Task: estimate the DFT (PBEsol) result for Al2GaN3 (P-3m1, No. 164) (remark: without LO-TO splitting).
Answer: maximum zone-center phonon frequency (no LO-TO splitting) 762 cm⁻¹

Task: estimate the hybrid DFT (HSE06) result for Ga2O3 (Pbcn) (-0.5% biaxial strain in the (010) plane).
Answer: calculated band gap 4.37 eV
In the lab, unstrained Ga2O3 (β, monoclinic) shows a band gap of 4.6 eV (direct, approximate).

Task: estimate the SevenNet-l3i5 (machine-learned potential) result for BCa2Pt (R3m, No. 160) (remark: without LO-TO splitting).
Answer: maximum zone-center phonon frequency (no LO-TO splitting) 357 cm⁻¹

Q: What does rVV10 give for In2S4Te (C2/m, No. 12)?
A: The cell volume per atom is 26.7 Å³ per atom.

Q: What does PET-OMat-S (machine-learned potential) give for NiPdSn4 (R-3m, No. 166)?
A: The formation energy from the elements is -0.26 eV per atom.

Task: estimate the vdW-DF3-opt2 result for Ga5Hf (Cmmm, No. 65) (using the HfAl5 cell parameters).
Answer: density of states N(E) averaged over approximately E_F ± 0.2 eV 0.467 states/eV per atom

Q: What does rev-vdW-DF2 give for LaNaO6Ti2 (R3, No. 146)?
A: The cell volume per atom is 11.6 Å³ per atom.

Q: What does LAK give for AgPd2V (P4/mmm, No. 123) (remark: doubtful: it includes the strain energy of another functional's geometry)?
A: The formation energy from the elements is -0.06 eV per atom.

Task: estimate the DFT (r2SCAN) result for KN2P (Fd-3m, No. 227).
Answer: wavenumber of the lowest-lying optical phonon at the Brillouin zone centre (negative if imaginary) -218.7 cm⁻¹

Task: estimate the DFT (r2SCAN) result for GdOSi (C2/m, No. 12) (ε = +2% along [11-20], all other strain components zero).
Answer: calculated band gap 0.61 eV

Q: What does DFT (r2SCAN) give for AsGaO4 (I41/amd, No. 141)?
A: The one-third of the trace of the high-frequency dielectric tensor is 3.961 and the directionally averaged long-wavelength refractive index is 1.990.

Task: estimate the DFT (r2SCAN) result for TaIrCuAl (F-43m).
Answer: bulk modulus K 226 GPa

Task: estimate the DFT-LDA result for Br6Cu2Mo (R-3, No. 148) (-1.2% biaxial strain parallel to (0001)).
Answer: density of states N(E) averaged over approximately E_F ± 0.2 eV 0.479 states/eV per atom, spin polarisation in the vicinity of the Fermi level 99.71 % and maximum local spin moment 2.040 μB

Task: estimate the DFT (r2SCAN) result for AsGaO2S (P4mm, No. 99).
Answer: electron band mass 0.26 m_e

Q: What does DFT (r2SCAN) give for Ba2NbO6Zr (Fm-3m, No. 225) (P = 6 GPa)?
A: The cell length a is 8.214 Å, the density ρ is 6.649 g/cc, the nearest-neighbor distance averaged over all atoms is 2.201 Å, the smallest first-neighbour distance of zirconium is 2.092 Å, the maximum first-shell Zr–neighbour separation r_max is 2.092 Å and the volumetric strain is -3.174 %.

Q: What does hybrid DFT (HSE06) give for ordered ScSe0.75S0.25 (Pm-3m, No. 221) (remark: doubtful: it includes the strain energy of another functional's geometry)?
A: The formation energy from the elements is -1.78 eV per atom.

Task: estimate the DFT (r2SCAN) result for AgAu2BaZn (I-4m2, No. 119).
Answer: product of resistivity and electron mean free path along the c direction 15.04 10⁻¹⁶ Ω m²

Task: estimate the GFN1-xTB (tight binding) result for ordered InP0.2As0.8 (I-4m2, No. 119) (+2.4% biaxial (001) strain at constant perpendicular cell length).
Answer: strain energy 11.03 meV atom⁻¹ and average of the two in-plane principal stresses (tension taken as positive) 2.512 GPa

Q: What does DFT (PBEsol) give for CsRbS (P42/mmc, No. 131)?
A: The cell volume per atom is 40.6 Å³ per atom.

Task: estimate the DFT (PBEsol) result for AlB2N2P (I-4m2).
Answer: m_h* (harmonic average over directions) 0.369 m_e, polycrystalline shear modulus in the Voigt-Reuss-Hill approximation 165.7 GPa, Young's modulus E in the Hill approximation 396.2 GPa, c11 469.8 GPa and c12 33.88 GPa

Task: estimate the PET-OMat-S (machine-learned potential) result for Co2MnSn3 (Cmmm, No. 65) (-1% biaxial strain parallel to (100)).
Answer: cell volume per atom 17.8 Å³ per atom

Q: What does DFT (PBEsol) give for Ga2Al4N3As3 (Pmm2)?
A: The density of states N(E) averaged over approximately E_F ± 0.4 eV is 0.075 states/eV per atom.

Q: What does MN15-L give for α-O (C2/m) (at 6 GPa)?
A: The maximum local spin moment is 0.839 μB.

Q: What does DFT (r2SCAN) give for BaMgAsF (P4/nmm)?
A: The wavenumber of the lowest-lying optical phonon at the Brillouin zone centre (negative if imaginary) is 65.69 cm⁻¹, the κ_l,avg (300 K) is 5.219 W/mK, the lattice thermal conductivity perpendicular to the c axis at room temperature is 6.436 W/mK and the directionally averaged lattice thermal conductivity at room temperature without isotope scattering is 5.364 W/mK.

Task: estimate the AM05 result for NiSc3Zn2 (P4/mmm, No. 123).
Answer: density of states N(E) averaged over approximately E_F ± 0.2 eV 0.775 states/eV per atom

Task: estimate the DFT (PBEsol) result for CuPY (P-62m, No. 189).
Answer: density of states N(E) averaged over approximately E_F ± 0.2 eV 0.815 states/eV per atom

Task: estimate the r2SCAN+rVV10+SOC result for Ni4Sb4Ti2Zr (I-42m, No. 121).
Answer: calculated minimum direct band gap 1.131 eV

Task: estimate the DFT (PBEsol) result for C3Si2Ti (Imm2, No. 44) (remark: doubtful).
Answer: m_h* (harmonic average over directions) 1.446 m_e

Q: What does SCAN+rVV10 give for I4MgV (R-3m, No. 166) (+1.2% uniaxial strain parallel to [11-20])?
A: The maximum local spin moment is 2.683 μB.

Q: What does DFT (r2SCAN) give for Al2SSe2 (Cc, No. 9) (+2% biaxial strain parallel to (010)) (remark: without LO-TO splitting)?
A: The maximum zone-center phonon frequency (no LO-TO splitting) is 488 cm⁻¹.

Q: What does DFT (PBEsol) give for Ga2YZn2 (I4/mmm, No. 139)?
A: The density of states N(E) averaged over approximately E_F ± 0.2 eV is 0.250 states/eV per atom, the polycrystalline shear modulus in the Voigt-Reuss-Hill approximation is 42.59 GPa, the Young's modulus E in the Hill approximation is 109.7 GPa, the c11 is 128.3 GPa, the c12 is 50.60 GPa and the c13 is 72.29 GPa.

Q: What does PET-OMat-S (machine-learned potential) give for AlAsPSc (Cc, No. 9)?
A: The polycrystalline shear modulus in the Voigt-Reuss-Hill approximation is 15.77 GPa, the Young's modulus E in the Hill approximation is 43.70 GPa, the Voigt-Reuss-Hill Poisson ratio ν_VRH is 0.386, the longitudinal acoustic velocity (polycrystalline average) is 5.332 km s⁻¹, the polycrystalline shear wave velocity is 2.299 km s⁻¹ and the Debye temperature (elastic) is 265.4 K.